Simulation summary

PBE+D3(BJ) run on tungsten rhenium selenide (WReSe4) (P-6m2) finished: formation enthalpy = -0.31 eV atom⁻¹
SCAN run on scandium lutetium aluminum oxide (Sc2LuAlO6) (P-6m2) finished: formation enthalpy = -3.62 eV atom⁻¹
PBEsol run on RbCsMg2F6 (P4/mmm) finished: formation enthalpy = -3.26 eV atom⁻¹
r2SCAN run on KLaHfZrO6 (F-43m) (remark: doubtful: it includes the strain energy of another functional's geometry) finished: formation enthalpy = -3.50 eV atom⁻¹
LDA run on TaVN2 (P3m1) (remark: doubtful: it includes the strain energy of another functional's geometry) finished: formation enthalpy = -1.33 eV atom⁻¹
PET-OMat-S (machine-learned potential) run on AlB3N3P (Cm) finished: formation enthalpy = -0.64 eV atom⁻¹
revPBE run on hafnium titanium vanadium oxide (HfTi2VO8) (Cmm2) (remark: doubtful: it includes the strain energy of another functional's geometry) finished: formation enthalpy = -2.92 eV atom⁻¹
PBE run on Ca2NCl (P-3m1) finished: formation enthalpy = -1.53 eV atom⁻¹
PBE run on ordered Cd0.5Zn0.5O (P3m1) finished: formation enthalpy = -1.18 eV atom⁻¹
PET-OMat-S (machine-learned potential) run on hafnium aluminum nitride (Hf4AlN3) (P63/mmc) finished: formation enthalpy = -1.47 eV atom⁻¹
PET-OMat-S (machine-learned potential) run on SnReSe4 (P2/m) (remark: doubtful: it includes the strain energy of another functional's geometry) finished: formation enthalpy = -0.18 eV atom⁻¹
PBE run on NiPd3Ge2Si2 (Pm) (remark: doubtful: it includes the strain energy of another functional's geometry) finished: formation enthalpy = -0.42 eV atom⁻¹
MACE-MPA-0 (machine-learned potential) run on tin copper oxide (Sn5Cu3O8) (P4mm) (remark: doubtful: it includes the strain energy of another functional's geometry) finished: formation enthalpy = -1.11 eV atom⁻¹
PBEsol run on Pt2GeSi2 (I4/mmm) finished: formation enthalpy = -0.34 eV atom⁻¹
r2SCAN run on Ag3CuIn8 intermetallic (C222) finished: formation enthalpy = -0.04 eV atom⁻¹
revTPSS run on ordered Sb2Se1.5Te1.5, nanosheet (remark: doubtful: it includes the strain energy of another functional's geometry) finished: formation enthalpy = -0.20 eV atom⁻¹
PET-MAD-S 1.6 (machine-learned potential) run on InGa2PAs2 (I-4m2) finished: formation enthalpy = -0.41 eV atom⁻¹
PBE run on calcium tin zirconium oxide (CaSnZr2O6) (P4/mmm) (remark: doubtful: it includes the strain energy of another functional's geometry) finished: formation enthalpy = -2.74 eV atom⁻¹
PBE run on copper scandium gallium oxide (Cu2ScGaO4) (P312) finished: formation enthalpy = -1.81 eV atom⁻¹
PET-OMAD-S (machine-learned potential) run on CdPb3SSe3 (R3m) finished: formation enthalpy = -0.52 eV atom⁻¹
PET-OMat-S (machine-learned potential) run on sodium lanthanum tin sulfide (NaLaSn2S6) (P4/mmm) finished: formation enthalpy = -0.75 eV atom⁻¹
PBE run on lanthanum chromium carbide (La2CrC4) (Ibam) finished: formation enthalpy = -0.10 eV atom⁻¹
PBEsol run on TiSn3S8 (R-3m) finished: formation enthalpy = -0.61 eV atom⁻¹
LAK run on Ga2Cs2SO3 (R-3m) finished: formation enthalpy = -1.82 eV atom⁻¹
PBE run on B1 FeO, relaxed from the rocksalt structure finished: formation enthalpy = -0.87 eV atom⁻¹ [experimental value: formation enthalpy -272 kJ/mol]
RPBE run on V2C (Fd-3m) (remark: doubtful: it includes the strain energy of another functional's geometry) finished: formation enthalpy = -0.36 eV atom⁻¹ [experimental value: V2C (phase not stated): formation enthalpy -0.504 eV/atom (298 K)]
LDA run on ordered ZnS0.8Se0.2 (R3m) finished: formation enthalpy = -0.76 eV atom⁻¹
r2SCAN run on AlB3As4 (Imm2) (remark: doubtful: it includes the strain energy of another functional's geometry) finished: formation enthalpy = 0.40 eV atom⁻¹
LDA run on ordered In0.5Al0.5Sb0.25P0.25As0.5 (P1), P1 site ordering, fraction of unlike pairs = 56% (remark: doubtful: it includes the strain energy of another functional's geometry) finished: formation enthalpy = -0.28 eV atom⁻¹
PBE run on γ-Ge3N4 (remark: doubtful: it includes the strain energy of another functional's geometry) finished: formation enthalpy = 0.11 eV atom⁻¹ [experimental value: Ge3N4 (phase not stated): formation enthalpy -63 kJ/mol]
r²SCAN+rVV10 run on ordered RuSi0.25Ge0.75 (R3) (remark: doubtful: it includes the strain energy of another functional's geometry) finished: formation enthalpy = -0.36 eV atom⁻¹
PET-OMat-S (machine-learned potential) run on InB3N2P2 (P3m1) finished: formation enthalpy = -0.04 eV atom⁻¹